Calculated properties

Within DFT (PBEsol), interstitial N at the ⟨100⟩ edge dislocation in Mo in Im-3m (Burgers vector ⟨100⟩, line along ⟨011⟩, glide plane (011), one defect per 8.9 Å of line) is found to have a distance from N to its nearest atom (at the core) of 2.07 Å, a Löwdin charge of N (at the core) of -0.67 e, a distance of its best site from the core's centre of 3.2 Å and an excess Voronoi volume of its best site in the clean core of 14.4 %.